Simulation summary

Calculations on LiBa2Ti5O13 (space group No. 8) with r²SCAN+U (remark: the magnetic order is undecided) yield a maximum local magnetic moment of 0.47 μ_B, a volume magnetization μ0M of 0.04 T and a ferromagnetic stabilization energy relative to the lowest competing magnetic order of 0.0 meV per magnetic atom.